Simulation summary

Task: estimate the r2SCAN-D4//ωB97X-D3(BJ) result for electron-impact ion-pair formation from gas-phase AsH2(SiH3) producing AsH2⁻ and SiH3⁺ (remark: not checked against measurements).
Answer: reaction threshold energy from thermochemistry at 0 K 9.80 eV

Task: estimate the RPBE//PBE0-D3(BJ) result for the gas-phase reaction Sc(MeCp)3 → Sc(cyclo[C(CH2)CHCHCHCH])(MeCp) + MeCpH (MeCpH: 1-methylcyclopentadiene) (remark: the same calculation in ωB97M-V missed its lab check on main-group barriers; a bond opens before this saddle, over an unknown barrier).
Answer: activation enthalpy at 298 K (one step) 147.7 kJ mol⁻¹

Q: What does rev-vdW-DF2 give for carbon substituted for one ruthenium atom 2.2 Å beneath the CsCl-type RuSi(110) surface terminated by both ruthenium and silicon (C moves off-site on relaxation) (remark: metastable, as the impurity lies lower away from the site)?
A: The vertical offset of C above the highest atoms of the clean substrate is -3.14 Å, the C displacement from the ideal lattice site is 2.07 Å, the C–Si nearest-neighbour distance is 1.79 Å, the C–Ru nearest-neighbour distance is 2.12 Å, the Bader charge on C is -1.80 e and the greatest distance moved by a host atom is 0.39 Å.

Q: What does r2SCAN ΔSCF give for Cl on O's site next to Cl on O's site in α-Al2O3 (space group R-3c) (charge +2, atom: Al with 4 O at 1.79 to 1.94 Å and 2 Cl at 2.27 to 2.29 Å, 2.3 Å from the defect) (remark: such values missed their lab check, which had only other elements)?
A: The Al 2p binding energy shift with respect to the pristine bulk is 0.64 eV, the initial-state Al 2p binding-energy shift with respect to the pristine crystal is 0.76 eV and the screening contribution to the Al 2p binding-energy shift with respect to the pristine crystal is -0.12 eV.

Task: estimate the ωB97M-V/SMD//B3LYP-D4 result for aqueous-phase Ge–Si bond scission in the SiGe model cluster Ge(SiH3)(OH)2-SiH3 by H2O with the assistance of ethylenediamine (EDA) (3 additional explicit water molecules, 1 M etchant, associative mechanism) (remark: this method missed its lab check; ωB97M-V's barriers for Ge and SiGe are far above those from measured etch rates).
Answer: gas-phase electronic contribution to the activation free energy at 25 °C 54.2 kJ mol⁻¹, continuum solvation contribution to the Gibbs energy of activation at 25 °C -19.2 kJ mol⁻¹, zero-point vibrational energy (ZPVE) contribution to the Gibbs energy of activation at 25 °C 6.8 kJ mol⁻¹, thermal enthalpy contribution to the Gibbs free energy of activation at 25 °C 1.0 kJ mol⁻¹ and activation entropy term −TΔS‡ at 25 °C 50.9 kJ mol⁻¹

Task: estimate the HSE06 result for N incorporated on the O sublattice adjacent to C incorporated on the O sublattice in β-Ga2O3 (space group C2/m) (charge 0, spin 1/2, on the O site with 3 Ga at a mean 1.87 Å and the O site with 3 Ga at a mean 1.87 Å, about Cs symmetry, nucleus: Ga with 3 O at 1.83 to 1.84 Å and 1 N at 1.97 Å, 2.75 Å from the atom with the most spin, mean of 2 alike) (remark: this charge is never the stable one; the isotropic part lacks core polarization).
Answer: gallium-69 hyperfine parameter along the principal axis of weakest coupling 161 MHz, intermediate-magnitude principal value of the ⁶⁹Ga hyperfine tensor 162 MHz and largest-magnitude principal value of the ⁶⁹Ga hyperfine tensor 198 MHz

Q: What does RPBE//rev-vdW-DF2 give for CH3Br adsorbate on the silicon-terminated (112) face of tetragonal-phase WSi2 (remark: the same calculation in rev-vdW-DF2 missed its lab check)?
A: The E_ad (negative = bound) is 0.04 eV and the formation energy taking CH4(g), HBr(g) and H2(g) as reference states is 0.88 eV.

Q: What does HSE06 give for Y on Hf's site in HfSiO4 (space group I41/amd) (in its lowest form at each charge) (remark: not checked against measurements)?
A: The change in charged-state formation energy at E_F = VBM, q = -1, hydrostatic ΔV/V = -1.5% is 197 meV, the change in charged-state formation energy at E_F = VBM, q = -1, hydrostatic ΔV/V = +1.5% is -196 meV, the change in defect formation energy at -2% biaxial strain in the (001) plane for charge state -1, with the Fermi level at the VBM is 366 meV, the change in defect formation energy at +2% biaxial strain in the (001) plane for charge state -1, with the Fermi level at the VBM is -342 meV, the ΔE_form (-1% strain, uniaxial stress ∥ [100], q = -1, E_F at VBM, most stable orientation) is 84 meV and the ΔE_form (+1% strain, uniaxial stress ∥ [100], q = -1, E_F at VBM, most stable orientation) is -83 meV.

Q: What does r2SCAN+rVV10 give for yttrium-doped wurtzite Al0.83Sc0.17N (8.33% of cation sites) (fully relaxed Al36Sc8Y4N48 supercell, one special quasi-random structure)?
A: The average QTAIM atomic charge of Al is 2.49 e, the average QTAIM atomic charge of Y is 1.96 e, the average QTAIM atomic charge of Sc is 1.88 e and the average QTAIM atomic charge of N is -2.35 e.

Task: estimate the RPBE//r2SCAN+rVV10 result for the etch step *PtF + *F → PtF2(g) (the Pt is an adatom, and takes F from the terrace) on Pt(111) with a terrace F coverage of 0.9 nm⁻² (surface unit cell of 1.07 nm²) (remark: not checked against measurements; its electronic state is in doubt; the product is barely a minimum).
Answer: ΔE_r for forming the adsorbed products, before they desorb 0.10 eV

Q: What does HSE06-D3(BJ)//r2SCAN+rVV10 give for the reaction Hf-O-H* + SiCl4 → Hf-O-SiCl3* + HCl (next cycle's ligand exchange; following O-H* + HfCl4 → O-HfCl3* + HCl and then O-HfCl3* + H2O → O-HfCl2(OH)* + HCl and then O-HfCl2(OH)* + H2O → O-HfCl(OH)2* + HCl and then O-HfCl(OH)2* + H2O → O-Hf(OH)3* + HCl; the grafted Hf is bonded to one O and one OH of the surface) on α-cristobalite SiO2(101) with 4.9 single silanols per nm² (1.63 nm² cell) (remark: not checked against measurements)?
A: The adsorption energy before reaction, E(adsorbed) − E(separated) is -0.71 eV, the E(separated products) − E(separated reactants) is -0.53 eV, the E(separated products, best site found) − E(separated reactants) is -0.76 eV, the energy of the adsorbed products relative to the separated reactants, before desorption is -1.09 eV and the energy of desorption of the gaseous product is 0.57 eV.

Q: What does ωB97M-V/SMD//B3LYP-D4 with 12 explicit outer waters give for the half-reaction [SnCl3(OH)2(H2O)]⁻(aq) + 2 H⁺(aq) + 2 e⁻ → [SnCl3]⁻(aq) + 3 H2O (remark: the method's mean absolute error on like measurements is 0.19 V)?
A: The standard reduction potential vs. SHE is 0.23 V.

Q: What does r²SCAN give for nitrogen substituting for oxygen in amorphous indium gallium zinc oxide (In:Ga:Zn = 1:1:2) (mean over sites, E_F = E_c, versus ½N2 and ½O2) (remark: a learned potential made the glass; not checked against measurements, and a related check on crystals missed; a single hole may be bound too weakly)?
A: The defect formation energy E^f[X^q] for q = 0 is 4.52 eV.

Q: What does r2SCAN ΔSCF give for a Zn atom (with a share of the trapped electrons; neighbours O at 1.94, 2.02 and 2.11 Å; nearest metal Ga at 2.58 Å; 1.56 Å from the defect) at an O vacancy holding one H (charge -1; as H on metal; the missing O was bonded to 1 In and 2 Ga; nearest metals Ga at 1.5 Å, Zn at 1.6 Å, Zn at 2.3 Å, Ga at 2.5 Å and Ga at 3.0 Å) in amorphous InGaZnO4 (remark: not checked against measurements; a learned potential made the glass; metals trap two of the electrons, and in HSE06 such forms are almost never as stable as charge +1; without the cell's charged background, about 0.2 eV higher per unit of positive charge)?
A: The zinc 2p core-level binding energy minus its mean value in the film without defects is -0.15 eV.

Task: estimate the ωB97X-D3(BJ) result for gaseous RhF3⁻ (doublet, anion of: rhodium trifluoride) (remark: a ground state's spin is unsure).
Answer: harmonic normal-mode frequency no. 1 of 6 counted from the lowest 105 cm-1, harmonic normal-mode frequency no. 2 of 6 counted from the lowest 157 cm-1, harmonic normal-mode frequency no. 3 of 6 counted from the lowest 215 cm-1, harmonic normal-mode frequency no. 4 of 6 counted from the lowest 498 cm-1, harmonic normal-mode frequency no. 5 of 6 counted from the lowest 549 cm-1 and harmonic normal-mode frequency no. 6 of 6 counted from the lowest 555 cm-1

Task: estimate the RPBE//rev-vdW-DF2 result for one more CO adsorbate on a Mo(110) slab preloaded with 8.9 CO per nm² (1.12 nm² surface supercell) (remark: the same calculation in rev-vdW-DF2 missed its lab check on clean surfaces).
Answer: E_ad (negative = bound) -0.84 eV and ΔΔE_ads vs. clean surface (positive = weaker binding) 0.61 eV